Simulation summary

rev-vdW-DF2 predicts that NbW2ReSe8 [Imm2] has a calculated largest Eg near the Fermi energy of 0.708 eV and a calculated ε(lowest unoccupied) − ε(highest occupied) of 0.708 eV.